{"compound": "Ni3GeSe4", "space_group": "I-42m", "system": "(100) face, t_film = 10.7 Å", "method": "HISS", "remark": "doubtful: it includes the strain energy of another functional's geometry", "surface energy [J/m2]": 0.49}
{"compound": "Ag2In", "space_group": "Pnma", "system": "(001) surface, 13.2 Å film", "method": "PBEsol", "density of states within about 0.2 eV of the Fermi level [states/eV per atom]": 0.375}
{"compound": "TiSnS4", "space_group": "Imma", "method": "LDA", "volume [Å³/atom]": 20.4}
{"compound": "Zr3Ti3Ge2P", "space_group": "P-62m", "method": "PBEsol", "density of states within about 0.4 eV of the Fermi level [states/eV per atom]": 0.498}
{"compound": "MoCoNi2", "system": "film with its surfaces parallel to the (001) planes, ~8 Å thick ({0001} of the parent hexagonal lattice)", "method": "HSE06", "density of states within about 0.2 eV of the Fermi level [states/eV per atom]": 0.562}
{"compound": "Mg2Cd3S5", "space_group": "R3m", "system": "neutral Mg vacancy (site 1 of 2), 30-atom cell, from the pure elements", "method": "PBEsol", "formation energy [eV]": 5.95}
{"compound": "La2NiSb", "space_group": "Pnma", "system": "(010) face, t_film = 9.0 Å", "method": "HSE06", "density of states within about 0.2 eV of the Fermi level [states/eV per atom]": 0.639}
{"compound": "Sn4Ge5Si7", "space_group": "P3m1", "system": "C-for-Si substitution (site 5 of 7), 1 of 21 replaced", "method": "r2SCAN+rVV10+SOC", "remark": "doubtful", "substitution energy [eV]": 2.68}
{"compound": "Sr4Pd4Au4As4BiSb3", "space_group": "I4mm", "method": "SevenNet-0 (machine-learned potential)", "formation energy [eV/atom]": -0.61}
{"compound": "W3P", "space_group": "I-42m", "method": "HSE06", "density of states within about 0.4 eV of the Fermi level [states/eV per atom]": 0.483}
{"compound": "Zr6AuAg", "space_group": "I4/mmm", "system": "(100) surface, 6.7 Å film", "method": "PBEsol", "surface energy [J/m2]": 1.80}
{"compound": "tetra-auricupride (AuCu)", "system": "Ga-for-Cu substitution, 1 of 16 replaced", "method": "r2SCAN", "remark": "doubtful: the k-mesh, or the interpolation on it, may be too coarse", "lattice constant a [Å]": 2.925, "lattice constant c [Å]": 3.417, "mean distance from the doped site to its 12 nearest neighbours [Å]": 2.783}